Computed values

When a neutral Se vacancy in PdSe2 [Pbca] (24-atom cell, Se-rich) is calculated with r2SCAN+rVV10, the formation energy is 1.20 eV. When a (001)-oriented Al₅Zn₂ surface [C2/m, monoclinic] (8.3 Å slab) is calculated with rSCAN (remark: doubtful: it includes the strain energy of another functional's geometry), the surface energy is 0.99 J/m2.